DFT results

At the HSE06 (partly with r2SCAN force constants) + T-matrix and Boltzmann transport level, Co on Si's site in 4H-SiC (P63mc) (4H polytype, hexagonal (h) Si site, charge +1, no free-carrier scattering, 1e20 defects/cm³, averaged over directions) (remark: the same calculation in r2SCAN missed its lab check on dopants that give free carriers; the defect's scattering is probably a little low; from a small supercell, whose images affect the defect strongly) shows a κL (300 K, defect IFC perturbation only) of 380 W/m·K.
At the HSE06 (partly with r2SCAN force constants) + T-matrix and Boltzmann transport level, the tantalum interstitial in AlN (aluminum nitride) (N_defect = 1e20 cm^-3, charge state +5, free-carrier scattering omitted) (remark: the same calculation in r2SCAN missed its lab check on dopants that give free carriers; the defect's scattering is probably a little low) shows a 300 K lattice thermal conductivity k⊥c of 72.3 W/m·K and a phonon thermal conductivity parallel to the c-axis at room temperature of 68.4 W/m·K.
According to PBEsol (partly with r2SCAN force constants) + T-matrix and Boltzmann transport, silicon incorporated on the arsenic sublattice in GaAs (gallium arsenide) (N_defect = 1e20 cm^-3, charge state -1, free-carrier scattering omitted) (remark: the same calculation in r2SCAN missed its lab check on dopants that give free carriers) has a phonon thermal conductivity at room temperature with the defect's mass mismatch but unchanged force constants of 32.8 W/m·K.
According to PBEsol (partly with r2SCAN force constants) + T-matrix and Boltzmann transport, boron incorporated on the indium sublattice in ZnInGaO4 (indium gallium zinc oxide) (#160) (ordered structural model, 1×10²⁰ neutral defects per cm³, boron displaced from the lattice site on relaxation, like an interstitial with an adjacent vacancy) (remark: the same calculation in r2SCAN missed its lab check; the real, disordered material conducts heat much less well) has a 300 K lattice thermal conductivity k⊥c of 16.9 W/m·K and a phonon thermal conductivity parallel to the c-axis at room temperature of 14.2 W/m·K.
At the r2SCAN + T-matrix and Boltzmann transport level, arsenic incorporated on the oxygen sublattice in corundum (alumina) (charge state -1, free-carrier scattering neglected, directionally averaged) (remark: this method missed its lab check on dopants that give free carriers; the defect's scattering is probably a little low) shows a lattice heat conductivity for 1 × 10¹⁷ defects per cubic centimetre at room temperature of 39.5 W/m·K, a κL at room temperature with 1 × 10¹⁸ defects/cm³ of 39.2 W/m·K, a 300 K lattice thermal conductivity at a defect density of 1E19 cm-3 of 36.5 W/m·K, a phonon thermal conductivity at room temperature and a defect density of 1 × 10²⁰ cm⁻³ of 25.1 W/m·K and a kL (300 K, defect conc. 1e21 cm⁻³) of 11.2 W/m·K.
According to PBEsol (partly with r2SCAN force constants) + T-matrix and Boltzmann transport, indium incorporated on the germanium sublattice in rutile germanium dioxide (charge state -1, free-carrier scattering neglected, defect concentration 1 × 10²⁰ cm⁻³, directionally averaged) (remark: the same calculation in r2SCAN missed its lab check on dopants that give free carriers) has a phonon thermal conductivity at room temperature with the defect's mass mismatch but unchanged force constants of 41.9 W/m·K.
According to HSE06 (partly with r2SCAN force constants) + T-matrix and Boltzmann transport, sodium incorporated on the boron sublattice in c-boron nitride (q = -2, no scattering by free electrons or holes) (remark: the same calculation in r2SCAN missed its lab check on dopants that give free carriers; the defect's scattering is probably a little low) has a lattice heat conductivity for 1 × 10¹⁷ defects per cubic centimetre at room temperature of 901 W/m·K, a κL at room temperature with 1 × 10¹⁸ defects/cm³ of 869 W/m·K, a 300 K lattice thermal conductivity at a defect density of 1E19 cm-3 of 708 W/m·K, a phonon thermal conductivity at room temperature and a defect density of 1 × 10²⁰ cm⁻³ of 370 W/m·K and a kL (300 K, defect conc. 1e21 cm⁻³) of 131 W/m·K.
At the r2SCAN + T-matrix and Boltzmann transport level, aluminum incorporated on the silicon sublattice in β-silicon nitride (charge state -1, free-carrier scattering neglected, defect concentration 1 × 10²⁰ cm⁻³, directionally averaged) (remark: this method missed its lab check on dopants that give free carriers; the defect's scattering is probably a little low; this method makes the pure crystal's conductivity far too high) shows a LTC at room temperature with a 20 nm boundary MFP of 22.3 W/m·K, a LTC at room temperature with a 100 nm boundary MFP of 53.4 W/m·K and a LTC at room temperature with a 1000 nm boundary MFP of 110 W/m·K.